| Crystal | Symmetry | Method | r2SCAN Eg w/o SOC [eV] | experiment |
|---|---|---|---|---|
| C4H6N4O7 | P-1 | DFT-r2SCAN | 2.11 | - |
| RbGeCl2F | P21/m | DFT-r2SCAN | 4.62 | - |
| C7H10NO6P | P-1 | DFT-r2SCAN | 3.92 | - |
| NbS2ICl | P-1 | DFT-r2SCAN | 1.62 | - |
| tellurium | R-3 | DFT-r2SCAN | 0.60 | Te (hexagonal, P3121): band gap = 0.34 eV |
| RbSrSiO4H | P21 | DFT-r2SCAN | 4.68 | - |
| PtSe2 | R-3m | DFT-r2SCAN | 0.50 | PtSe2 (1T, P-3m1): band gap = 0.62 eV (film, bilayer, scanning tunneling spectroscopy) |
| GaRhF6 | R-3 | DFT-r2SCAN | 2.25 | - |
| Ag2SbPS4 | Cm | DFT-r2SCAN | 1.40 | - |
| KCN4HO5 | Cc | DFT-r2SCAN | 3.34 | - |
| NaScZrO4 | Pmc21 | DFT-r2SCAN | 4.38 | - |
| FER-type zeolite silicon(IV) oxide | Immm | DFT-r2SCAN | 6.44 | SiO2 (quartz, P3121): band gap = 9.0 eV (approximate) |
| HgBr2·H2O | Cmc21 | DFT-r2SCAN | 2.46 | - |
| sodium aluminium diphosphate | P21/c | DFT-r2SCAN | 6.30 | - |
| GaSr3Na3P4 | P63mc | DFT-r2SCAN | 1.07 | - |
| C10H9Mo2N3O8 | P-1 | DFT-r2SCAN | 2.76 | - |